Calculated properties

amorphous InGaZnO4 generated with a cooling rate of 270 K/ps, Ga atom (bonded to 4 O; 3.08 Å from the defect) at interstitial H (charge -1; as H on metal; nearest metals In at 1.8 Å, Zn at 2.1 Å, In at 2.8 Å, Ga at 3.1 Å and Zn at 3.3 Å) | r²SCAN (remark: not checked against measurements; a learned potential made the glass; usually not the lowest form at this charge; includes a lasting rearrangement of the glass; without the cell's charged background, about 0.2 eV higher per unit of positive charge; with the core hole its sign may differ) | initial-state chemical shift of the Ga 1s binding energy from its mean in the defect-free film 0.07 eV | initial-state Ga 1s core-level shift (CLS) from the same atom's binding energy in the pristine structure -0.11 eV
amorphous Ga2O3, Ga atom (bonded to 5 O; 2.16 Å from the defect) at an O vacancy holding one H (charge -1; as H on metal; the missing O was bonded to 3 Ga; nearest metals Ga at 1.7 Å, Ga at 1.9 Å, Ga at 2.2 Å, Ga at 2.7 Å and Ga at 3.2 Å) | r²SCAN (remark: not checked against measurements; a learned potential made the glass; metals trap two of the electrons, and in HSE06 such forms are almost never as stable as charge +1; without the cell's charged background, about 0.2 eV higher per unit of positive charge; with the core hole its sign may differ) | initial-state chemical shift of the Ga 1s binding energy from its mean in the defect-free film -0.24 eV | initial-state Ga 1s core-level shift (CLS) from the same atom's binding energy in the pristine structure -0.15 eV